Simulation summary

Si, complex of interstitial nitrogen and interstitial carbon, net spin 1 μB at charge 0 and 0 μB at charge -1 by HSE06 => (0/-) CTL above the VBM 0.86 eV, (0/-) CTL below the CBM 0.28 eV
cubic MgZn3Se4 (magnesium zinc selenide) [P-43m, #215], interstitial fluorine, an ordered alloy by G0W0@r²SCAN + r²SCAN relaxation energies (remark: a lower state may be missing; the host's gap may be too narrow; not converged with the cell's size; not checked against measurements) => (+/-) CTL above the VBM 0.67 eV